Within GGA-PBEsol, hexagonal cadmium sulfide (CdS) (P6₃mc) (in the unit cell of CdSe) is found to have an elastic tensor component C13 of 15.26 GPa, an elastic tensor component C33 of 64.65 GPa, an elastic tensor component C44 of 17.21 GPa, a νH of 0.247, a polycrystalline longitudinal elastic wave velocity vl of 3.686 km/s and a speed of sound (shear waves, polycrystal) of 2.137 km/s. As measured, unstrained CdS (P63mc) has a longitudinal speed of sound of 4.5 km/s (300 K). As measured, unstrained CdS (hexagonal, P63mc) has a C13 of 46.2 GPa (single crystal, constant electric field), a C44 of 14.9 GPa (single crystal, constant electric field) and a Poisson's ratio of 0.38 (293 K, polycrystal average from single-crystal data). As measured, unstrained CdS (wurtzite, P63mc) has a C33 of 93.7 GPa and a transverse speed of sound of 1.84 km/s.

tetragonal Al₃AsSb₂ (I4̄m2) was studied in DFT-LDA, where its elastic tensor component C13 equals 46.45 GPa, its elastic tensor component C33 equals 89.90 GPa, its elastic tensor component C44 equals 41.08 GPa, its νH equals 0.276, its Vickers hardness HV from an empirical formula equals 4.886 GPa and its polycrystalline longitudinal elastic wave velocity vl equals 5.012 km/s.

rhombohedral YAlN₂ (R3̄m) was studied in GGA-PBEsol, where its elastic tensor component C13 equals 97.35 GPa, its elastic tensor component C33 equals 418.9 GPa and its elastic tensor component C44 equals 107.8 GPa.

Within GGA-PBEsol, hexagonal TiSi₂C₃ (P6₃mc) is found to have an elastic tensor component C13 of 92.28 GPa, an elastic tensor component C33 of 418.9 GPa, an elastic tensor component C44 of 38.84 GPa, a νH of 0.312, a polycrystalline longitudinal elastic wave velocity vl of 9.486 km/s and a speed of sound (shear waves, polycrystal) of 4.955 km/s.

tetragonal CaAl₂ZrO₆ (P4/mmm) was studied in GGA-PBE, where its elastic tensor component C13 equals 109.8 GPa, its elastic tensor component C33 equals 357.4 GPa and its elastic tensor component C44 equals 135.5 GPa.

Within GGA-PBE, trigonal YLuO₃ (P3m1) is found to have an elastic tensor component C13 of 95.64 GPa, an elastic tensor component C33 of 180.4 GPa, an elastic tensor component C44 of 80.27 GPa, a νH of 0.373, a polycrystalline longitudinal elastic wave velocity vl of 5.054 km/s and a speed of sound (shear waves, polycrystal) of 2.271 km/s.

tetragonal CdBe₄Se₅ (I4̄m2) was studied in GGA-PBE, where its elastic tensor component C13 equals 48.70 GPa, its elastic tensor component C33 equals 115.1 GPa, its elastic tensor component C44 equals 44.92 GPa, its νH equals 0.258, its polycrystalline longitudinal elastic wave velocity vl equals 5.087 km/s and its speed of sound (shear waves, polycrystal) equals 2.903 km/s.

Within PBE+D3(BJ), trigonal ordered In₀.₇₅Ga₀.₂₅Se (P3m1) is found to have an elastic tensor component C13 of 11.36 GPa, an elastic tensor component C33 of 37.65 GPa, an elastic tensor component C44 of 8.53 GPa and a νH of 0.270.

rhombohedral MgInAlO₄ (R3m) was studied in GGA-PBE, where its elastic tensor component C13 equals 107.3 GPa, its elastic tensor component C33 equals 255.3 GPa, its elastic tensor component C44 equals 70.66 GPa, its νH equals 0.314, its polycrystalline longitudinal elastic wave velocity vl equals 7.206 km/s and its speed of sound (shear waves, polycrystal) equals 3.751 km/s.

2H-silicon carbide (P6₃mc) was studied in GGA-PBEsol, where its elastic tensor component C13 equals 56.38 GPa, its elastic tensor component C33 equals 545.2 GPa, its elastic tensor component C44 equals 150.0 GPa, its νH equals 0.174, its Vickers hardness HV from an empirical formula equals 27.89 GPa and its polycrystalline longitudinal elastic wave velocity vl equals 12.07 km/s. When SiC (phase not stated) is measured, the Knoop hardness is 2600 kgf/mm² (500 g load) and the longitudinal speed of sound is 11.82 km/s (ceramic, 293 K, sintered). When SiC (α (mainly 6H), P63mc) is measured, the Poisson's ratio is 0.16 (ceramic, hot-pressed, Al-based sintering aid, ultrasonic wave speeds).

Within DFT-LDA, rhombohedral MgZnGe₂O₆ (R3) is found to have an elastic tensor component C13 of 104.4 GPa, an elastic tensor component C33 of 296.6 GPa, an elastic tensor component C44 of 63.47 GPa, a νH of 0.305, a polycrystalline longitudinal elastic wave velocity vl of 7.409 km/s and a speed of sound (shear waves, polycrystal) of 3.926 km/s.

Within GGA-PBEsol, B3PAsSb (P3m1) is found to have an elastic tensor component C13 of 42.92 GPa, an elastic tensor component C33 of 327.4 GPa, an elastic tensor component C44 of 103.0 GPa, a νH of 0.166, a Vickers hardness HV from an empirical formula of 17.25 GPa and a polycrystalline longitudinal elastic wave velocity vl of 7.534 km/s.